Simulation summary

Formula	Symmetry	System	Functional	Remark	Result
gas-phase reaction MoCl3(NMe2)2 → MoCl3(NMe2) + NMe2	-	-	CCSD(T)//PBE0-D3(BJ)	not checked against measurements	bond dissociation energy at 298 K (as an enthalpy) 211.8 kJ/mol
gas-phase reaction TiF4 + SiH4 → TiHF3 + SiH3F	-	-	PBE0-D3(BJ)	-	absolute wavenumber of the transition state's imaginary normal mode 289 cm^-1; Si-H distance of the breaking bond at the TS 1.695 Å; Ti-F distance of the breaking bond at the TS 1.987 Å; forming Ti-H bond length in the transition state 1.808 Å; forming F-Si bond length in the transition state 1.839 Å
W (110), bare	-	tetrakis(dimethylamido)hafnium adsorbed on a full inhibitor layer of methoxytrimethylsilane (bound by SiMe3(OMe) → SiC4H11O* + ½ H2; 2.7 per nm²), less one molecule per cell,, 1.48 nm² cell, gas at 10 Pa	transition-state theory on optB88-vdW//r2SCAN+rVV10	not checked against measurements; its electronic state is in doubt; with estimated vibrations	log₁₀ of the equilibrium fractional surface coverage of the undissociated molecule at 250 °C, reactions excluded -3.5
bare Mo(110)	-	Ti atom (in Cl2Ti; bonded to 2 Cl, and to 4 Mo of the surface) of reacted TiCl4 (split into Cl2Ti (on Mo) and 2 × Cl (on Mo)), coverage 0.89 per nm²	PBEsol ΔSCF on r2SCAN+rVV10 geometries	its lab check passed, but had no case like this; its calibration, in a metal, may not carry over; other products may be lower; less sure for a transition metal in a compound	Ti 2p3/2 core-level binding energy (CLBE, Fermi-level reference, aligned to one measured peak) 454.15 eV
dissociation of adsorbed cyclo[CH(SiI)CHCHCHCH] into adsorbed Cp and SiI on the Ni-terminated (100) surface of δ-Ni2Si (lattice parameters b < a < c)	-	-	harmonic transition-state theory on r2SCAN+rVV10//rev-vdW-DF2	the same calculation in rev-vdW-DF2 missed its lab check on barriers	log10 k_fwd (s⁻¹) at 200 °C 7.1; log10 k_fwd (s⁻¹) at 300 °C 8.2; log10 k_fwd (s⁻¹) at 400 °C 9.0
gas-phase dissociation InMe2(OCH2CF3) → InMe2 + OCH2CF3	-	-	B2GP-PLYP-D3(BJ)//ωB97X-D3(BJ)	not checked against measurements	BDE(0 K) 3.75 eV
amorphous In-Ga-Zn oxide (In:Ga:Zn = 1:3:2)	-	Zn atom (bonded to 3 O at 1.88 to 1.92 Å), defect-free, quenched sample 3	DFT (r2SCAN)	such values missed their lab check; a learned potential made the glass	zinc-67 quadrupolar coupling C_Q 51.8 MHz; asymmetry η_Q of the quadrupole coupling tensor 0.25
bare (100) face of Si with tilted dimers in p(2×2) periodicity	-	one impact of a neutral 12 eV He atom, incident along the normal, aimed at a point 0.1 Å from the middle of the widest gap between the top atoms, on a line that passes 2.00 Å from Si 1.4 Å below the top and 0.10 Å from Si 2.7 Å below the top, slab at 0 K, depths below the host's highest atom, negative above it	r2SCAN molecular dynamics	one trajectory, not a mean	projectile kinetic energy E_k at time 0.5 fs 11.93 eV; projectile kinetic energy E_k at time 3.3 fs 11.72 eV; projectile kinetic energy E_k at time 6 fs 10.79 eV; projectile kinetic energy E_k at time 9 fs 7.89 eV; projectile kinetic energy E_k at time 13.5 fs 0.25 eV; projectile kinetic energy E_k at time 14.9 fs 1.18 eV
amorphous HfO2 with 6.7 OH per nm²	-	reaction O-[C4H12NSi]* + Hf(NEtMe)4 → O-Hf(NEtMe)3* + [C4H12NSi]NEtMe (Hf(NEtMe)4 = tetrakis(ethylmethylamido)hafnium) at a full inhibitor layer of bis(dimethylamino)dimethylsilane (bound by SiMe2(NMe2)2 + H* → SiC4H12N* + C2H7N; 1.7 per nm²), less one molecule per cell,, 1.19 nm² cell	optB88-vdW//r2SCAN+rVV10	not checked against measurements; from a constrained structure, not a true saddle; one patch of a glass that a learned potential made	ΔE_TS (vs. separated reactants) -0.38 eV
C49 HfSi2	Cmcm	r2SCAN structure, axes c < a < b	LAK	-	average Fermi velocity 7.29 ×10⁵ m/s
bare (0001)-oriented cobalt surface	-	ordered monolayer of the sulfonic acid C4H10O3S (R-SO3H → RSO3* + ½ H2, R = butyl), 4.76 molecules per nm², 1 per cell	r2SCAN+rVV10 on rev-vdW-DF2 geometries	not checked against measurements	SAM formation energy per molecule vs the unfunctionalized surface and gas-phase precursor (negative if exothermic) -1.72 eV; work function of the bare surface 5.11 eV
antipolar orthorhombic Pbca HfO2 with cation fractions of 12.5% yttrium and 12.5% tantalum	-	stress-free, one quasi-random Hf24Y4Ta4O64 cell	DFT (r2SCAN)	not checked against measurements	relative energy with respect to the ferroelectric Pca2_1 phase -11.8 meV per formula unit
2H-tungsten disulfide	-	Ce at the W position (Ce_{W})	DD-RSH-CAM	not checked against measurements	ZPL (e⁻ capture at q = -1) 0.87 eV; Franck–Condon shift for electron capture at charge -1 0.03 eV; peak photon energy emitted if electron capture by the -1 charge state is radiative 0.84 eV; 300 K emission peak width (FWHM) for capture of a CBM electron by the -1 charge state 0.09 eV
elementary step CH3C(O)O* + * → CH2C(O)O* + H* on Ir(211)	-	-	harmonic transition-state theory on RPBE//rev-vdW-DF2	-	log10 k_fwd (s⁻¹) at 200 °C -5.9; log10 k_fwd (s⁻¹) at 300 °C -2.9; log10 k_fwd (s⁻¹) at 400 °C -0.7; log₁₀(k_−1/s⁻¹), reverse step, per site with θ = 1 for each reacting adsorbate, T = 300 °C 5.1
a 5-atom Au cluster on graphene	-	unreacted with the surface	rev-vdW-DF2	the same calculation in r2SCAN+rVV10 missed its lab check; a larger cell may hold a lower, longer shape	energy of the heaped or upright form less the flat-lying form -0.01 eV
Ge(100)-(2×1), with one H on each dimer atom	-	ordered monolayer of the alkyne C14H26 (Ge-H* + R-C≡CH → Ge-CH=CHR*, R = dodecyl), 3.13 molecules per nm², 1 per cell	BEEF-vdW on rev-vdW-DF2 geometries	not checked against measurements	SAM formation energy per molecule vs the unfunctionalized surface and gas-phase precursor (negative if exothermic) -2.43 eV